DFT results

Task: estimate the DFT-r2SCAN result for Ho3Ac(OH)12 (P-6).
Answer: volume per atom 9.1 Å³/atom

Task: estimate the DFT-r2SCAN result for Rb7Bi4Hf3TaO18 (Pm).
Answer: volume per atom 18.4 Å³/atom

Q: What does r2SCAN+rVV10 give for Ba5Bi2O2 (P4/mmm)?
A: The volume per atom is 33.9 Å³/atom.

Task: estimate the DFT-r2SCAN result for tetragonal Hf2Te (#139).
Answer: volume per atom 21.9 Å³/atom

Task: estimate the DFT-r2SCAN result for Zr5CuHg4 (P4/n).
Answer: volume per atom 21.1 Å³/atom

Task: estimate the DFT-r2SCAN result for cubic calcium peroxide (CaO2) (#205).
Answer: volume per atom 13.2 Å³/atom

Q: What does DFT-r2SCAN give for orthorhombic Ta2WO8 (#28)?
A: The volume per atom is 13.1 Å³/atom.

Task: estimate the DFT-r2SCAN result for tetragonal TiZn2Al (#123).
Answer: volume per atom 14.8 Å³/atom

Q: What does r2SCAN+rVV10 give for rhombohedral La2PbBi (#166)?
A: The volume per atom is 36.1 Å³/atom.

Task: estimate the r2SCAN+rVV10 result for tetragonal magnesium germanium nitride (MgGeN2) (#122).
Answer: volume per atom 11.7 Å³/atom

Q: What does r2SCAN+D4 give for AgBiCuSbS4 (Pmn21)?
A: The volume per atom is 22.6 Å³/atom.

Q: What does r2SCAN+rVV10 give for Sc2Te2Se (Imm2)?
A: The volume per atom is 28.2 Å³/atom.

Q: What does r2SCAN+rVV10 give for K2Zn3Se4 (P-4m2)?
A: The volume per atom is 24.6 Å³/atom.

Q: What does DFT-r2SCAN give for trigonal Al4Nb3O14 (#143)?
A: The volume per atom is 10.2 Å³/atom.

Q: What does r2SCAN+U give for Al3VO6 (P-1)?
A: The volume per atom is 8.9 Å³/atom.

Q: What does DFT-HSE06 give for orthorhombic Ba2SrO3 (#62)?
A: The volume per atom is 19.8 Å³/atom.

Q: What does DFT-r2SCAN give for monoclinic YHf4Ta4N10 (#10)?
A: The volume per atom is 12.0 Å³/atom.

Task: estimate the DFT-r2SCAN result for chalcopyrite InAlAs2 (I-42d).
Answer: volume per atom 25.4 Å³/atom

Task: estimate the DFT-r2SCAN result for trigonal CsLa4Al2Si8 (#164).
Answer: volume per atom 24.1 Å³/atom

Task: estimate the DFT-r2SCAN result for Li2IrO3 (C2/m).
Answer: volume per atom 8.9 Å³/atom

Task: estimate the r2SCAN+rVV10 result for orthorhombic CaAgSF (#49).
Answer: volume per atom 17.0 Å³/atom

Task: estimate the DFT-PBEsol result for triclinic Cs2BiGaGeSe3 (#2).
Answer: volume per atom 35.0 Å³/atom

Q: What does DFT-r2SCAN give for orthorhombic NdFeB4 (#55)?
A: The volume per atom is 10.3 Å³/atom.

Task: estimate the r2SCAN+rVV10 result for orthorhombic Ba2BeSiO2N2 (#36).
Answer: volume per atom 14.2 Å³/atom

Q: What does DFT-r2SCAN give for tetragonal CaAg2GeS4 (#121)?
A: The volume per atom is 23.8 Å³/atom.

Q: What does r2SCAN+rVV10 give for rhombohedral RbBiO3 (#148)?
A: The volume per atom is 18.1 Å³/atom.

Q: What does DFT-r2SCAN give for monoclinic CsYSeS (#11)?
A: The volume per atom is 30.9 Å³/atom.

Task: estimate the r2SCAN+D4 result for trigonal H6Si4O5 (#150).
Answer: volume per atom 15.8 Å³/atom

Task: estimate the DFT-r2SCAN result for rhombohedral Hf3Zr5N8 (#166).
Answer: volume per atom 11.9 Å³/atom

Task: estimate the r2SCAN+rVV10 result for triclinic Sr6As7N (#1).
Answer: volume per atom 27.6 Å³/atom

Task: estimate the r2SCAN+rVV10 result for triclinic Ca4Pb4Mg4W3TeO24 (#1).
Answer: volume per atom 12.1 Å³/atom

Q: What does r2SCANh give for BaSrLaAlSe5 (Fmmm)?
A: The volume per atom is 27.7 Å³/atom.